{"formula": "polar o-Hf0.25Zr0.75O2 with 3.12% of the cations replaced by Ge", "case": "zero stress, single Zr24Hf7GeO64 SQS, homogeneous polarization switching via Pbcm, O ions crossing the cation planes", "xc": "DFT-PBEsol", "remark": "not checked against measurements", "activation barrier for ferroelectric switching [meV per formula unit]": 144.9, "ΔE(reversed − initial), same dopant site occupancy [meV per formula unit]": -0.2, "spontaneous polarization Ps (half the switched charge along c) [μC cm⁻²]": 71.0}
{"formula": "wurtzite GaN alloyed with Zn and Sn at 25% and 25% of the cation sites, respectively", "case": "fully relaxed, one Ga24Zn12Sn12N48 SQS, lowest unconstrained polarization switching pathway found for 48 f.u.", "xc": "DFT (LDA)", "remark": "not checked against measurements", "activation barrier for ferroelectric switching [meV per formula unit]": 105.9}
{"formula": "polar orthorhombic (Pca21) HfO2 with Ca on 6.25% of the cation sites and Ta on 12.5% of the cation sites", "case": "0 GPa, one Hf26Ta4Ca2O64 quasirandom supercell, spatially uniform +P to −P switching, tetragonal pathway", "xc": "DFT-r2SCAN", "remark": "not checked against measurements", "activation barrier for ferroelectric switching [meV per formula unit]": 66.7, "ΔE(reversed − initial), same dopant site occupancy [meV per formula unit]": -14.7, "spontaneous polarization Ps (half the switched charge along c) [μC cm⁻²]": 50.8}
{"formula": "vacancy-compensated Be-doped Pca2₁ HfO2, Be on 3.12% of cation sites and vacancies on 1.56% of O sites", "case": "(001) epitaxial film, 0% biaxial strain, alloy modeled by one Hf31BeO63 SQS, polarization reversal of 32 formula units along the lowest path found without constraints", "xc": "DFT (LDA)", "remark": "not checked against measurements", "activation barrier for ferroelectric switching [meV per formula unit]": 44.4}
{"formula": "vacancy-compensated Be-doped Pca2₁ ZrO2, Be on 3.12% of cation sites and vacancies on 1.56% of O sites", "case": "+2% biaxially strained (111) film, disorder represented by a single Zr31BeO63 SQS, concerted polarization flip, polar and spacer layers exchanging roles", "xc": "HSE06 on r2SCAN+rVV10 geometries", "remark": "not checked against measurements", "activation barrier for ferroelectric switching [meV per formula unit]": 26.1}
{"formula": "vacancy-compensated Nd-doped Pca2₁ HfO2, Nd on 6.25% of cation sites and vacancies on 1.56% of O sites", "case": "0% biaxially strained (001) film, disorder represented by a single Hf30Nd2O63 SQS, concerted polarization flip, polar and spacer layers exchanging roles", "xc": "DFT (LDA)", "remark": "not checked against measurements", "activation barrier for ferroelectric switching [meV per formula unit]": 58.7, "ΔE(reversed − initial), same dopant site occupancy [meV per formula unit]": 25.3, "spontaneous polarization Ps (half the switched charge along c) [μC cm⁻²]": 50.7}
{"formula": "polar orthorhombic (Pca21) ZrO2 with Lu on 6.25% of the cation sites and compensating vacancies on 1.56% of the O sites", "case": "(001) film at -2% biaxial strain, one quasi-random Zr30Lu2O63 cell, uniform polarization reversal with oxygen crossing the cation planes, through Pbcm", "xc": "r2SCAN+rVV10", "remark": "not checked against measurements", "activation barrier for ferroelectric switching [meV per formula unit]": 122.0, "ΔE(reversed − initial), same dopant site occupancy [meV per formula unit]": 1.5, "spontaneous polarization Ps (half the switched charge along c) [μC cm⁻²]": 65.3}
{"formula": "wurtzite GaN alloyed with Ca and Si at 16.7% and 16.7% of the cation sites, respectively", "case": "(0001) epitaxial film, biaxial strain of 0%, alloy modelled by one Ga32Ca8Si8N48 SQS, spatially uniform P reversal passing through hexagonal BN-like layers", "xc": "r2SCAN+rVV10", "remark": "not checked against measurements", "activation barrier for ferroelectric switching [meV per formula unit]": 507.4, "ΔE(reversed − initial), same dopant site occupancy [meV per formula unit]": -2.0, "spontaneous polarization Ps (half the switched charge along c) [μC cm⁻²]": 127.4}
{"formula": "wurtzite Zn0.67Mg0.33O with 4.17% Ca on the cation sublattice", "case": "fully relaxed, one Zn30Mg16Ca2O48 SQS, lowest unconstrained polarization switching pathway found for 48 f.u.", "xc": "DFT (LDA)", "remark": "not checked against measurements; its saddle is one of uniform reversal", "activation barrier for ferroelectric switching [meV per formula unit]": 48.3}
{"formula": "wurtzite ZnO:Na (8.33% of cation sites) with compensating O vacancies (4.17% of O sites)", "case": "fully relaxed, one Zn44Na4O46 SQS, lowest unconstrained polarization switching pathway found for 48 f.u.", "xc": "DFT-PBEsol", "remark": "not checked against measurements", "activation barrier for ferroelectric switching [meV per formula unit]": 44.4}
{"formula": "polar orthorhombic (Pca21) ZrO2 with Sc on 12.5% of the cation sites and Mo on 6.25% of the cation sites", "case": "fully relaxed, one Zr26Sc4Mo2O64 SQS, lowest unconstrained polarization switching pathway found for 32 f.u.", "xc": "HSE06 on r2SCAN+rVV10 geometries", "remark": "not checked against measurements", "activation barrier for ferroelectric switching [meV per formula unit]": 6.1}
{"formula": "wurtzite AlN with Si on 6.25% of the cation sites and compensating vacancies on 2.08% of the cation sites", "case": "(0001) film at 0% biaxial strain, one quasi-random Al44Si3N48 cell, lowest unconstrained path found for polarization reversal in 48 formula units", "xc": "DFT-PBEsol", "remark": "not checked against measurements", "activation barrier for ferroelectric switching [meV per formula unit]": 70.1}